First-principles data

Q: What does GGA-PBEsol give for the (110) surface of TiCo2Al (P4/mmm) (8.3 Å film)?
A: The electron work function is 4.58 eV.

Task: estimate the GGA-PBEsol result for the (100) surface of InGaTe5 (I-4) (7.9 Å film).
Answer: EA 4.13 eV

Q: What does PBE+D3(BJ) give for a sheet of WMoTe4 (Pm) (1 layer)?
A: The electron work function is 4.43 eV.

Q: What does GGA-PBEsol give for Cu substituting for Pd in PtPdSe4 (P21/c) (1 in 4)?
A: The calculated HOMO-LUMO energy gap ΔE_HL is 0.000 eV.

Q: What does PET-OMat-S (machine-learned potential) give for Ge5C3 (P-43m)?
A: The Hill shear modulus is 88.96 GPa, the VRH Young's modulus is 215.8 GPa, the elastic modulus C11 is 215.0 GPa, the elastic modulus C12 is 80.23 GPa, the elastic modulus C44 is 107.1 GPa and the maximum zone-centre vibrational frequency of the computational cell is 593.9 cm-1.

Q: What does r²SCAN give for InGa2Al3AsP5 (Cm)?
A: The mean atomic volume is 21.7 Å3/atom.

Q: What does PBEsol+D3 give for the (11-20) facet of InAlN2 (P3m1) (slab thickness = 6.6 Å)?
A: The EA is 4.22 eV.

Q: What does r²SCAN give for the (110) surface of YAuPb (F-43m) (11.9 Å film) (remark: doubtful: it includes the strain energy of another functional's geometry)?
A: The surface energy σ is 1.16 J m-2.

Q: What does GGA-PBE give for a sheet of Mo3S4Se2 (remark: doubtful)?
A: The EA is 3.86 eV.

Q: What does GGA-PBE give for a neutral barium-site vacancy in C15 Laves phase BaPd2 (supercell size: 24 atoms)?
A: The DOS near E_F (about ±0.4 eV) is 0.336 states/eV per atom.

Q: What does r²SCAN give for the (11-20) facet of Ga2CO (R3m) (slab thickness = 9.9 Å) (remark: doubtful: the cells may differ in a second way, such as a distortion that only some of them made, so their differences needn't come from the stated change)?
A: The EA is 4.37 eV.

Q: What does PET-OMat-S+D3(BJ) (machine-learned potential) give for TiSnSi8C10 (R3m)?
A: The Hill shear modulus is 128.7 GPa, the VRH Young's modulus is 316.8 GPa, the elastic modulus C11 is 410.5 GPa, the elastic modulus C12 is 101.8 GPa, the elastic modulus C13 is 65.73 GPa and the elastic modulus C33 is 477.5 GPa.

Task: estimate the GGA-PBEsol result for the (110) facet of ZrCd2 (I4/mmm) (slab thickness = 8.8 Å).
Answer: electron work function 3.95 eV

Q: What does DFT-LDA give for a sheet of tetradymite-type Sb2SeTe2 (3L)?
A: The EA is 4.72 eV.

Task: estimate the r²SCAN result for Si6Ge3CSn2 (Cm).
Answer: mean atomic volume 21.0 Å3/atom

Task: estimate the GGA-PBEsol result for the (100) facet of AgCuAl (Imm2) (slab thickness = 9.1 Å).
Answer: DOS near E_F (about ±0.2 eV) 0.407 states/eV per atom

Q: What does SevenNet-0 (machine-learned potential) give for SiGe3N4O2 (P1)?
A: The aggregate shear-wave velocity V_S is 3.852 km/s and the θ_D from the mean sound velocity is 529.5 K.

Task: estimate the r2SCAN+D3(BJ) result for substitutional bromine on the selenium site (site 6 of 7) in TiPt3SSe7 (Pm) (7.14% Br doping) (remark: doubtful).
Answer: DOS near E_F (about ±0.4 eV) 0.239 states/eV per atom

Q: What does PBE+D4 give for Al4BSbAs4 (Imm2)?
A: The conduction-band effective mass is 0.34 m_0.

Q: What does r²SCAN give for the (111) facet of CdH2 (Fm-3m) (slab thickness = 8.8 Å)?
A: The slab thickness between the outermost nuclei is 7.569 Å and the shortest interatomic contact is 2.185 Å.

Q: What does GGA-PBEsol give for a neutral zinc-site vacancy (site 1 of 3) in MgZn3O4 (Cm) (biaxial ε_∥ = -2.4% on (11-20), 32 atoms/cell) (remark: doubtful: the moment doesn't fit the electron count, so bands are partly filled on this k-mesh)?
A: The total spin magnetic moment of the cell is 1.873 Bohr magnetons and the largest on-site spin moment is 0.286 Bohr magnetons.

Q: What does DFT-LDA give for a sheet of WMoS4 (Pmma) (1L)?
A: The ionisation energy is 5.87 eV.

Task: estimate the GGA-PBE result for the (010) facet of Pd2Zn (Pnma) (slab thickness = 6.3 Å).
Answer: mean distance to the closest neighbouring atom 2.572 Å, slab thickness between the outermost nuclei 4.221 Å and shortest interatomic contact 2.545 Å

Task: estimate the r2SCAN+rVV10 result for the (11-20) facet of Ga2AlN3 (P3m1) (slab thickness = 9.5 Å).
Answer: ionisation energy 5.95 eV

Task: estimate the GGA-PBE result for Na4Cl3F (Pm-3m).
Answer: Hill shear modulus 15.91 GPa, VRH Young's modulus 39.72 GPa, isotropic Poisson ratio (VRH) 0.248, polycrystalline longitudinal sound velocity 4.704 km/s, aggregate shear-wave velocity V_S 2.721 km/s and θ_D from the mean sound velocity 326.0 K

Q: What does r²SCAN give for the (11-20) facet of CoRu (R-3m) (slab thickness = 6.4 Å) (remark: doubtful: it includes the strain energy of another functional's geometry)?
A: The surface energy σ is 2.52 J m-2.

Task: estimate the HSE06@PBE result for a sheet of MgBr2.
Answer: ionisation energy 7.60 eV

Task: estimate the HSE06@PBE result for the (010) facet of SrSO3 (P2_1/m) (slab thickness = 15.7 Å).
Answer: ionisation energy 6.84 eV

In experiments on Fe (bcc, Im-3m), the mean surface energy is 2.1 J/m².
Q: What does PW91 give for the (111) facet of bcc Fe (slab thickness = 7.3 Å) (remark: doubtful: it includes the strain energy of another functional's geometry)?
A: The surface energy σ is 2.90 J m-2.

Task: estimate the GGA-PBEsol result for the (010) facet of HfTi (Cm) (slab thickness = 7.6 Å).
Answer: electron work function 3.28 eV

Q: What does PET-OMat-S (machine-learned potential) give for substitutional sulfur on the bromine site in Cs2IBr (I4/mmm) (-0.8% biaxial strain in the (001) plane, 1/8 doping)?
A: The substitutional energy is 2.74 eV.

Q: What does rev-vdW-DF2 give for substitutional vanadium on the molybdenum site in MoNbTe4 (P-6m2) (site fraction 1/4) (remark: doubtful)?
A: The DOS near E_F (about ±0.4 eV) is 0.578 states/eV per atom.